Task: estimate the r2SCAN meta-GGA result for BeCl<sub>2</sub> (I-43d).
Answer: magnetization M 0.00 μ_B/atom

Q: What does HSE06 hybrid DFT give for wulfenite (PbMoO<sub>4</sub>)?
A: The calculated minimum vertical gap between the valence and conduction bands is 3.76 eV.

Q: What does r2SCAN+rVV10 give for Cs<sub>2</sub>AsBrCl<sub>4</sub> (Cm)?
A: The formation energy per atom is -1.59 eV atom⁻¹.

Q: What does r2SCAN+rVV10 give for ZrNTe (P4/nmm)?
A: The magnetization M is 0.00 μ_B/atom.

Task: estimate the r2SCAN meta-GGA result for Li<sub>5</sub>BeAsS<sub>2</sub> (P3m1).
Answer: density ρ 2.25 g cm⁻³, energy above the convex hull of competing phases 43 meV atom⁻¹ and cohesive energy (E<sub>coh</sub>) 3.43 eV atom⁻¹

Task: estimate the r2SCAN meta-GGA result for Ba<sub>2</sub>CuMoO<sub>6</sub> (I4/mmm).
Answer: formation energy per atom -2.39 eV atom⁻¹

Q: What does r2SCAN+U+rVV10 give for Al2VO3(OH)3 (Pnma)?
A: The V/N is 7.7 A^3/atom.

Q: What does r2SCAN meta-GGA give for SmMgCu (P-62m)?
A: The density ρ is 5.97 g cm⁻³, the energy above the convex hull of competing phases is 8 meV atom⁻¹ and the total density of states (TDOS) at E<sub>F</sub> is 0.84 per eV per atom.